Simulation summary

clean TiN(100) surface, N atom (bonded to N and O, and to Ti of the surface) of intact adsorbed N2O, surface coverage 0.86 nm⁻² / RPBE ΔSCF on r²SCAN+rVV10 geometries (remark: not checked against measurements; at best metastable, as a reacted form is lower) / core-level N 1s binding-energy shift (relative to N bonded to N and O in gaseous N2O, after adding the adsorbate-free surface's work function) -8.52 eV
4H-silicon carbide, tungsten interstitial (W(i)), 4H polytype, charge +3, spin 1/2, about Cs symmetry, nucleus: Si with 4 C at 1.77 to 2.04 Å and 1 W at 2.33 Å, 2.33 Å from the atom with the most spin, mean of 2 alike / PBEsol on HSE06 geometries (remark: the isotropic part lacks core polarization) / ²⁹Si isotropic hyperfine coupling constant 4.30 MHz / anisotropic HF interaction constant b for ²⁹Si (defined by A∥ = a + 2b) -1.75 MHz
amorphous In-Zn oxide (In:Zn = 1:1), O atom (bonded to 3 In; to 3 In and 1 Zn without the defect; 2.42 Å from the defect) at interstitial H (charge +1; as a hydroxyl; nearest metals In at 2.5 Å, In at 2.6 Å, In at 2.9 Å, In at 3.2 Å and Zn at 3.2 Å) / HSE06 on r²SCAN geometries (remark: such values missed their lab check; a learned potential made the glass; includes a lasting rearrangement of the glass) / ¹⁷O C_Q 4.73 MHz
gas-phase reaction Al(N(CH3)2)2Cl → AlH(N(CH3)2)Cl + CH3NCH2 / transition-state theory on r²SCAN-D4//PBE0-D3(BJ) with Lindemann falloff (remark: the same calculation in ωB97M-V missed its lab check on main-group rates; the saddle lies below the separated products) / log10 of the pressure-dependent rate constant in s⁻¹ at 300 °C and 100 Pa of N2 -1.2
single gas-phase pair of neutral Ca and Sn atoms, different orbitals for different spins, lowest state found / scalar-relativistic r²SCAN / number of excess majority-spin electrons at a distance of 0.3 Å 0.00 / number of excess majority-spin electrons at a distance of 0.35 Å 2 / number of excess majority-spin electrons at a distance of 0.4 Å 2 / number of excess majority-spin electrons at a distance of 0.45 Å 2 / number of excess majority-spin electrons at a distance of 0.5 Å 2 / number of excess majority-spin electrons at a distance of 0.6 Å 4
gas-phase ion-pair formation e⁻ + SnH3(tBu) → SnH2(tBu)⁺ + H⁻ + e⁻ / ωB97M-V//ωB97X-D3(BJ) (remark: not checked against measurements) / thermochemical threshold at 0 K 9.27 eV
amorphous InGaZnO4 of low density (4.75 g/cm³), O atom (neighbours Ga at 1.83 Å (which has 4 O), Zn at 2.00 Å (4 O), In at 2.08 Å (5 O)), defect-free, quenched sample 1 / LAK ΔSCF on r²SCAN geometries (remark: not checked against measurements; a learned potential made the glass) / ΔE_B(O 1s) with respect to the pristine-film O average -0.37 eV
amorphous SiO2 surface with OH at an areal density of 4.1 nm⁻², N atom (in C12H33HfN4; bonded to 2 C and Hf; one of 3 alike) of reacted Hf(NEtMe)4 (turned into C12H33HfN4 (with H from the slab, on O)), surface coverage 0.69 nm⁻² / r²SCAN+rVV10 (remark: one small patch, and a learned potential made the glass; the surface is metastable, as it has a lower form; other products may be lower) / shortest N-C bond distance 1.44 angstrom / max. N-C bond distance 1.46 angstrom / d(N–Hf) 2.04 angstrom / z − z(top heavy atom of the adsorbate-free surface) 1.6 angstrom